B2GP-PLYP-D3(BJ)//ωB97X-D3(BJ) run on gas-phase dissociative ionization e⁻ + ZnMe(dmp) → ZnMe⁺ + dmp + 2 e⁻, dmp: 3-dimethylaminopropyl (remark: not checked against measurements) finished: thermochemical onset at 0 K = 10.55 eV
HSE06 on r2SCAN+rVV10 geometries run on unsupported 4-cation-layer (001) slab cleaved from ferroelectric o-Hf₀.₅Zr₀.₅O₂ (Pca21), polar axis c, Hf and Zr in alternate planes, in-plane lattice relaxed, with areas as cut, bare, faces named by its polarization as cut (remark: not checked against measurements; the film left that phase as it relaxed, and what it became depends on the search; the k-mesh can miss a band edge) finished: ionisation energy EI on the P+ side = 9.20 eV, IP (P⁻ surface) = 9.20 eV, depth of the conduction band minimum below the vacuum level of the positive polar face = 3.13 eV, electron affinity E_vac − EC on the side with negative bound polarization charge = 3.13 eV, computed bandgap (counting any surface states) = 6.08 eV
r2SCAN+rVV10 run on SiH₄ adsorbed at a fluorinated α-Al₂O₃(1-102) surface carrying 8.2 singly coordinated and 8.2 bridging F atoms per nm², coverage 0.82 per nm², intact (remark: the surface is metastable, as it has a lower form) finished: shortest non-bonded adsorbate Si to surface F distance = 3.13 angstrom, largest change in Si–H bond distance upon adsorption = 0.002 angstrom
DFT-HSE06 run on α-quartz silicon(IV) oxide [P3₂21, no. 154], Os_Si defect, net spin 2 μB at charge +2 and 1 μB at charge +1 (remark: the spin is unsure; such barriers missed their lab check, and real ones can be far lower) finished: classical h⁺ capture barrier (CCD curve crossing, q_initial = +1) = 0.03 eV, Marcus barrier height for hole trapping at the defect with charge +1 = 0.03 eV
a collision-limit estimate on r2SCAN-D4//PBE0-D3(BJ) run on gas-phase reaction SiMeCl3 → SiMeCl2 + Cl (remark: not checked against measurements) finished: log10(k∞,max/s⁻¹) at 200 °C = -32.6, log10(k∞,max/s⁻¹) at 300 °C = -23.8, log10(k∞,max/s⁻¹) at 400 °C = -17.7
PBEsol + Boltzmann transport with a constant mean free path run on B2 LuZn [Pm-3m, no. 221], r2SCAN structure (remark: not checked against measurements) finished: orbital MR (B ⊥ I, Bλ = 100 T nm, three-axis average) = 1.6 %, orbital MR (B ⊥ I, Bλ = 1000 T nm, three-axis average) = 26 %, orbital Δρ/ρ (B ∥ I, three-axis average, Bℓ = 100 T nm) = 0.56 %, orbital Δρ/ρ (B ∥ I, three-axis average, Bℓ = 1000 T nm) = 9.1 %
DFT-r2SCAN run on Ag-doped Σ17(410)[001] symmetric tilt grain boundary in fcc Cu, one solute atom per 0.79 nm² (remark: only its sign was checked against measurements) finished: solute-induced change in the work of separation per solute atom in the Rice-Wang model, lowest-energy site on either fracture surface (negative = embrittling) = 0.01 eV, change in the Griffith work of interfacial separation due to the solute (most stable site on either fracture surface) = 0.00 J m-2
r2SCAN ΔSCF on r2SCAN+rVV10 geometries run on clean Ru(0001), surface Ru atom (bonded to 9 Ru, and to 2 C and Ru of the adsorbate; 0.2 Å above the adsorbate-free surface's top heavy atom) beside reacted RuCp2 (split into C10H9Ru (on Ru) and H (on Ru)), coverage 0.99 per nm² (remark: its lab check passed, but had no case like this; other products may be lower) finished: Ru 3d5/2 core-level binding energy (CLBE, Fermi-level reference, aligned to one measured peak) = 279.92 eV, Ru 3d5/2 core-level shift with respect to the substrate line = -0.07 eV, Ru 3d5/2 initial-state shift vs. the substrate line = -0.10 eV, core-hole screening contribution to the Ru 3d5/2 BE shift relative to the substrate signal = 0.03 eV